Simulation summary

VMoRh6 (P-6m2); DFT (r2SCAN); σ_abs/V for a small spherical nanoparticle in water at λ = 400–700 nm 5.1 μm²/μm³; σ_abs/V for a small spherical nanoparticle in water at λ = 700–1350 nm 2.1 μm²/μm³
Ba1 Ga2 Mg1 Rh1 (P4/mmm); DFT (r2SCAN); σ_abs/V for a small spherical nanoparticle in water at λ = 400–700 nm 12 μm²/μm³; σ_abs/V for a small spherical nanoparticle in water at λ = 700–1350 nm 4.6 μm²/μm³
Ir2 Mg3 Sr4 (C2/m); DFT (r2SCAN); σ_abs/V for a small spherical nanoparticle in water at λ = 400–700 nm 28 μm²/μm³; σ_abs/V for a small spherical nanoparticle in water at λ = 700–1350 nm 7.5 μm²/μm³
MgPt2Al2 (Pmmn); DFT (r2SCAN); σ_abs/V for a small spherical nanoparticle in water at λ = 400–700 nm 30 μm²/μm³; σ_abs/V for a small spherical nanoparticle in water at λ = 700–1350 nm 3.5 μm²/μm³
Dy1 Ni1 Si2 (Cmcm); DFT (r2SCAN); σ_abs/V for a small spherical nanoparticle in water at λ = 400–700 nm 15 μm²/μm³; σ_abs/V for a small spherical nanoparticle in water at λ = 700–1350 nm 7.6 μm²/μm³
Ca2 La1 Zn2 (P4/mbm); DFT (r2SCAN); σ_abs/V for a small spherical nanoparticle in water at λ = 400–700 nm 28 μm²/μm³; σ_abs/V for a small spherical nanoparticle in water at λ = 700–1350 nm 6.3 μm²/μm³
Mg4 Sn2 Sr1 (P42/mnm); DFT (r2SCAN); σ_abs/V for a small spherical nanoparticle in water at λ = 400–700 nm 13 μm²/μm³; σ_abs/V for a small spherical nanoparticle in water at λ = 700–1350 nm 4.1 μm²/μm³
Cu4 P3 Y1 (P4/nmm); DFT (r2SCAN); σ_abs/V for a small spherical nanoparticle in water at λ = 400–700 nm 11 μm²/μm³; σ_abs/V for a small spherical nanoparticle in water at λ = 700–1350 nm 3.6 μm²/μm³
Pt1 Ru2 Ti3 (P4/mmm); DFT (r2SCAN); σ_abs/V for a small spherical nanoparticle in water at λ = 400–700 nm 8.3 μm²/μm³; σ_abs/V for a small spherical nanoparticle in water at λ = 700–1350 nm 4.7 μm²/μm³
Ag1 Pa1 S3 (Pmc21); DFT (r2SCAN); σ_abs/V for a small spherical nanoparticle in water at λ = 400–700 nm 16 μm²/μm³; σ_abs/V for a small spherical nanoparticle in water at λ = 700–1350 nm 4.1 μm²/μm³
As1 Ca2 Pd2 (Immm); DFT (r2SCAN); σ_abs/V for a small spherical nanoparticle in water at λ = 400–700 nm 18 μm²/μm³; σ_abs/V for a small spherical nanoparticle in water at λ = 700–1350 nm 5.6 μm²/μm³
Sr2Pd4As3P (P-4m2); DFT (r2SCAN); σ_abs/V for a small spherical nanoparticle in water at λ = 400–700 nm 34 μm²/μm³; σ_abs/V for a small spherical nanoparticle in water at λ = 700–1350 nm 5.2 μm²/μm³